Sc2PdAuGa4 (space group Amm2) by PBEsol -> DOS near EF (about ±0.2 eV) 0.259 states/eV per atom
FeIr₃Ga₂ (space group P4/mmm, no. 123), biaxial ε∥ = +2%, (110) plane by WC -> DOS near EF (about ±0.2 eV) 0.519 states/eV per atom, spin polarisation of the electronic states near the Fermi level -48.11 %, maximum local spin moment 3.072 μB
MgAu2Ga (space group P63/mmc), +1% biaxial strain in the (11-20) plane by r2SCAN -> DOS near EF (about ±0.2 eV) 0.206 states/eV per atom, E(ε) − E(0) 1.493 meV atom⁻¹, direction-averaged in-plane stress σip (positive for tension) 1.411 GPa
CoNiMn₂ (space group P6̄m2, no. 187) by r2SCAN+rVV10 (remark: doubtful: the run may have ended in a false, metastable or unconverged electronic or spin state) -> DOS near EF (about ±0.2 eV) 1.362 states/eV per atom
NbMo₇ (space group P4/mmm, no. 123), at a pressure of 5 GPa by HSE06 -> DOS near EF (about ±0.2 eV) 0.383 states/eV per atom
BaPdS₂O (space group Cmcm, no. 63) by rVV10 -> DOS near EF (about ±0.2 eV) 0.487 states/eV per atom
Sc₄As₂PSe (space group P4/mmm, no. 123) by MS-PBEl -> DOS near EF (about ±0.2 eV) 0.214 states/eV per atom
Ag₂Ge₃ (space group P6₃/mmc, no. 194) by optB88-vdW -> DOS near EF (about ±0.2 eV) 0.446 states/eV per atom
Hf₂ZrTiSi₄ (space group Pm, no. 6), -4.5% uniaxial strain parallel to [100] by PBEsol -> DOS near EF (about ±0.2 eV) 0.243 states/eV per atom, E(ε) − E(0) 31.24 meV atom⁻¹, uniaxial stress σ (positive in tension) -13.50 GPa
Ag₃Cl₅ (space group C2/m, no. 12), +3% strain along [010], no Poisson relaxation by r2SCAN -> DOS near EF (about ±0.2 eV) 0.293 states/eV per atom, E(ε) − E(0) 1.227 meV atom⁻¹, uniaxial stress σ (positive in tension) 0.732 GPa
NiAl4 (space group I4/m) by HSE06 -> DOS near EF (about ±0.2 eV) 0.330 states/eV per atom
Mn₃Ni (space group I4/mmm, no. 139), at a pressure of 2 GPa by rMS-RPBEl (remark: doubtful) -> DOS near EF (about ±0.2 eV) 0.919 states/eV per atom, average Fermi velocity 3.135 10⁵ m/s, spin polarisation of the electronic states near the Fermi level 2.69 %, maximum local spin moment 2.429 μB
V₂CrFe (space group Fm3̄m, no. 225) by r2SCAN -> DOS near EF (about ±0.2 eV) 0.334 states/eV per atom, average Fermi velocity 3.466 10⁵ m/s
B2 PdCu by LDA -> DOS near EF (about ±0.2 eV) 0.997 states/eV per atom, average Fermi velocity 3.037 10⁵ m/s, arithmetic mean of the Voigt and Reuss shear moduli 55.73 GPa, Young's modulus (Voigt–Reuss–Hill average) 153.3 GPa, C11 231.6 GPa, C12 191.5 GPa
Ru₂Al₃ (space group I4/mmm, no. 139), at a pressure of 7.5 GPa by BEEF-vdW -> DOS near EF (about ±0.2 eV) 0.250 states/eV per atom
Hf₂AuAs₄ (space group P4̄m2, no. 115) by HSE06 -> DOS near EF (about ±0.2 eV) 0.145 states/eV per atom
ZrHf₂S (space group Cmcm, no. 63) by vdW-DF-cx -> DOS near EF (about ±0.2 eV) 0.571 states/eV per atom
Ca₂Ni₂O₅ (space group P4/mmm, no. 123) by WC -> DOS near EF (about ±0.2 eV) 0.723 states/eV per atom
HfTi2C2 (space group P3m1), at 10 GPa by MN15-L -> DOS near EF (about ±0.2 eV) 0.297 states/eV per atom
CaLaGa₄ (space group F4̄3m, no. 216) by HSE06 -> DOS near EF (about ±0.2 eV) 0.481 states/eV per atom
UNi₄Al (space group F4̄3m, no. 216), biaxial ε∥ = +2%, (001) plane by PBEsol (remark: doubtful: the average over energy may be far from the value at the Fermi level itself, and can even change the other way) -> DOS near EF (about ±0.2 eV) 1.502 states/eV per atom
MnAg2 (space group C2/m), +0.5% biaxial strain in the (010) plane by PBEsol -> DOS near EF (about ±0.2 eV) 0.567 states/eV per atom, maximum local spin moment 3.779 μB, E(ε) − E(0) 0.204 meV atom⁻¹, direction-averaged in-plane stress σip (positive for tension) 0.386 GPa
Co₂Cu₅Al (space group R3̄m, no. 166) by PBEsol -> DOS near EF (about ±0.2 eV) 0.631 states/eV per atom, spin polarisation of the electronic states near the Fermi level -44.74 %, maximum local spin moment 1.573 μB
Y₂IrPd₃ (space group R3̄m, no. 166) by r2SCAN -> DOS near EF (about ±0.2 eV) 0.724 states/eV per atom
NbRuN (space group P4/nmm) by HSE06 -> DOS near EF (about ±0.2 eV) 0.286 states/eV per atom, arithmetic mean of the Voigt and Reuss shear moduli 181.3 GPa, Young's modulus (Voigt–Reuss–Hill average) 456.6 GPa, C11 582.5 GPa, C12 276.2 GPa, C13 160.3 GPa
Pd₃Al (space group Fm3̄m, no. 225) by MS2 -> DOS near EF (about ±0.2 eV) 0.395 states/eV per atom, average Fermi velocity 6.221 10⁵ m/s
Cu₅Zn₂Ga (space group I4/mmm, no. 139), +1.2% uniaxial strain parallel to [110] by vdW-DF -> DOS near EF (about ±0.2 eV) 0.267 states/eV per atom
Ni₅GaSe₂ (space group I4/mmm, no. 139), (001)-plane biaxial strain: -3%, cell clamped out of plane by vdW-DF-cx -> DOS near EF (about ±0.2 eV) 0.490 states/eV per atom
UNiP₂ (space group P4/nmm, no. 129), biaxial ε∥ = +1.5%, (001) plane by LDA -> DOS near EF (about ±0.2 eV) 1.346 states/eV per atom, spin polarisation of the electronic states near the Fermi level 60.90 %, maximum local spin moment 0.845 μB
TiZnBi (space group I4/mmm, no. 139) by PBEsol -> DOS near EF (about ±0.2 eV) 0.652 states/eV per atom
D022 TaPd₃ (space group I4/mmm, no. 139), +2.4% strain along [100], no Poisson relaxation by PBEsol -> DOS near EF (about ±0.2 eV) 0.373 states/eV per atom, average Fermi velocity 5.137 10⁵ m/s, E(ε) − E(0) 7.889 meV atom⁻¹, uniaxial stress σ (positive in tension) 7.259 GPa
HfTi₂S₄Se₂ (space group P3̄m1, no. 164) by LDA -> DOS near EF (about ±0.2 eV) 0.203 states/eV per atom